## SiCl3OCH3_ads → SiCl2OCH3_ads + Cl_ads on silicon-terminated NbSi2(10-12)
harmonic transition-state theory on RPBE//rev-vdW-DF2 results
remark: DFT didn't follow the whole path
base-10 logarithm of the per-site reverse rate constant in s⁻¹ at 300 °C and unit coverages: -4.0
reactive sticking coefficient at 300 °C (log10): -16.2

## clean Mo(110), F atom (bonded to W, and to Mo of the surface; one of 3 alike) of intact adsorbed WF6, coverage 0.89 per nm²
r²SCAN+rVV10 results
remark: partly dissociated, with a bond stretched by over 18%; at best metastable, as a reacted form is lower
F–W bond length: 1.98 Å
F–Mo(surf) bond length: 2.20 Å
z coordinate relative to the highest non-hydrogen atom of the slab without adsorbate: 2.3 Å

## vitreous HfO2, reaction Hf-O + H2 → Hf-H + H-O of one molecule with one Hf-O bond, at one 1.91 Å bond picked for a low product, with the attacked Hf bonded to 6 O, and the leaving O to 2 Hf at an angle of 140° to the bond
rev-vdW-DF2 on r²SCAN+rVV10 geometries results
remark: not checked against measurements; a learned potential made the glass; other bonds change too; the search is unsure in glasses with a metal
relative energy ΔE of the reactant complex (free gas + empty glass = 0): 0.90 eV

## nonpolar layered hexagonal AlN with its layers held flat and magnesium substituting for 4.17% of the cations and oxygen for 4.17% of the anions, stress-free, one quasi-random Al46Mg2N46O2 cell
r²SCAN+rVV10 results
remark: not checked against measurements
lattice parameter a: 3.296 Å
lattice constant c: 4.146 Å

## amorphous-phase InGaZnO4, Zn atom (bonded to 4 O; 3.56 Å from the defect) at interstitial H (charge -1; as a hydroxyl; nearest metals Ga at 2.5 Å, Zn at 2.7 Å, In at 3.0 Å, In at 3.2 Å and Zn at 3.6 Å)
r2SCAN meta-GGA results
remark: not checked against measurements; a learned potential made the glass; metals trap two of the electrons, and in HSE06 such forms are almost never as stable as charge +1; includes a lasting rearrangement of the glass; without the cell's charged background, about 0.2 eV higher per unit of positive charge; with the core hole its sign may differ
initial-state Zn 1s core-level binding energy shift relative to the Zn average in the defect-free film: 0.27 eV
initial-state zinc 1s core-electron binding energy minus that of the same atom without the defect: 0.47 eV

## amorphous SiO2 with 4.1 F per nm², etch step (*O)2SiF2 + HF(g) → (*O)SiF3 + *OH (HF breaking the Si-O back bond), at the Si that starts bonded to F at 1.56, F at 1.58, O at 1.60 and O at 1.61 Å, whose 1.61 Å bond breaks, 1.45 nm² cell
r²SCAN+rVV10 results
remark: this method missed its lab check on barriers; one patch of a glass that a learned potential made; one site of one small amorphous model; the surface is metastable, as it has a lower form
E_act (adsorbed reactants → TS): 1.04 eV
transition-state energy relative to the separated reactants: 0.68 eV
activation energy of the reverse reaction: 1.07 eV
overall forward barrier (maximum energy rise between any two states in reaction order): 1.04 eV

## the reaction (Cp)* → cyclo[CCHCHCHCH]* + H* on Ru/Si-terminated CsCl-type RuSi(110)
RPBE//rev-vdW-DF2 results
remark: the barrier may be too low, as DFT didn't follow the whole path
barrier height from the adsorbed reactant to the transition state: 1.02 eV

## the gas-phase dissociation BiF2⁻ → BiF + F⁻
ωB97M-V//ωB97X-D3(BJ) results
remark: not checked against measurements; a ground state's spin is unsure
dissociation energy D_0: 2.23 eV

## rock salt AlN with Lu on 33.3% of the cation sites, stress-free, one quasi-random Al32Lu16N48 cell
DFT (PBEsol) results
remark: not checked against measurements
lattice parameter a: 4.330 Å

## gas-phase dissociative ionization e⁻ + Ru(EtCp)Me(CO)2 → RuMe(CO)2 + EtCp⁺ + 2 e⁻
r²SCAN-D4//ωB97X-D3(BJ) results
remark: not checked against measurements; a ground state's spin is unsure
thermochemical threshold E_th(0 K): 11.80 eV

## Rh (Fm-3m), Cl migration by the interstitial mechanism
RPBE on rescaled r²SCAN geometries results
remark: not checked against measurements; the small cell strains the interstitial, raising its energy; the small cell strains the saddle, raising its energy
activation barrier for 3D migration neglecting zero-point vibrational energy: 1.26 eV
migration energy E_m for three-dimensional diffusion including r2SCAN ZPE: 1.24 eV

## SiF_ads + H_ads -> HF_ads + Si_ads on CoSi2(111) (Si-terminated)
optB88-vdW//rev-vdW-DF2 results
remark: the same calculation in rev-vdW-DF2 missed its lab check
activation energy relative to the separately adsorbed reactants: 2.08 eV